With DFT-PBEsol, we obtain for RuFe₃Ga₄ (P4/mmm, #123) a bulk elastic modulus of 200 GPa.
With DFT (r2SCAN), we obtain for Sr₆IrO (P3̄1m, #162) a bulk elastic modulus of 18 GPa.
With DFT (LDA), we obtain for TaIrCu4 (F-43m) a bulk elastic modulus of 265 GPa.
With LDA+U, we obtain for Cs2NaCrF6 (Fm-3m) a bulk elastic modulus of 57 GPa.
With PET-MAD-S 1.6 (machine-learned potential), we obtain for Ti6Ge2Pt (P-62m) a bulk elastic modulus of 130 GPa.
With hybrid DFT (HSE06), we obtain for Ba₂IrHgN (P4/mmm, #123) a bulk elastic modulus of 63 GPa.
Calculations on NiSn₂ (I4/mcm, #140) with MACE-MPA-0 (machine-learned potential) yield a bulk elastic modulus of 91 GPa.
With PET-OMAD-S (machine-learned potential), we obtain for Cu₂ZnHfS₄ (P4̄2m, #111) a bulk elastic modulus of 83 GPa.
With DFT-PBEsol, we obtain for Ir₈Ni (I4/mmm, #139) a bulk elastic modulus of 366 GPa.
Calculations on RhCo₂CuAl₄ (R3̄m, #166) with PET-OMat-S (machine-learned potential) yield a bulk elastic modulus of 158 GPa.
With DFT-PBEsol, we obtain for CrFe5Si2 (I4/mmm) (on the lattice of CrFe5Al2) (remark: doubtful) a bulk elastic modulus of 196 GPa.
With PET-MAD-S 1.6 (machine-learned potential), we obtain for Cd₇Al₃ (C2/m, #12) a bulk elastic modulus of 64 GPa.
With PET-OMat-S+D3(BJ) (machine-learned potential), we obtain for SnTiBr6 (C2/m) (on the lattice of SnZrBr6) a bulk elastic modulus of 12 GPa.
With PET-OMat-S (machine-learned potential), we obtain for Ta₂W₄C₃N₃ (P3m1, #156) a bulk elastic modulus of 348 GPa.
With DFT (r2SCAN), we obtain for Li2S (P63/mmc) a bulk elastic modulus of 40 GPa. Experiment gives Li2S (Fm-3m) a bulk modulus of 52 GPa.
Calculations on Mn₇Sn (I4/mmm, #139) with MACE-MPA-0 (machine-learned potential) (remark: not the ground state) yield a bulk elastic modulus of 116 GPa.
Calculations on C₁₀H₁₆N₂O₃Se₄ (C2/c, #15) with rVV10 yield a bulk elastic modulus of 12 GPa.
With PET-OMat-S (machine-learned potential), we obtain for WCuNi6 (P4/mmm) a bulk elastic modulus of 209 GPa.
Calculations on Sr₃Mg₂Ag₂P₄ (P3̄m1, #164) with PET-MAD-S 1.6 (machine-learned potential) yield a bulk elastic modulus of 57 GPa.
With DFT-PBEsol, we obtain for Ca3Cu7MgZn (R-3m) (R-3m order with 100% unlike pairs) a bulk elastic modulus of 75 GPa.
With hybrid DFT (HSE06), we obtain for GaAlBSb₃ (Cm, #8) a bulk elastic modulus of 67 GPa.
With PET-OMat-S (machine-learned potential), we obtain for NbMo₂Pt₂Al₆ (Cm, #8) a bulk elastic modulus of 150 GPa.
With DFT (r2SCAN), we obtain for Ba₂SrI₆ (P6̄2m, #189) a bulk elastic modulus of 25 GPa.
Calculations on Pd₆Au₅Cd (P2/m, #10) with DFT (r2SCAN) yield a bulk elastic modulus of 156 GPa.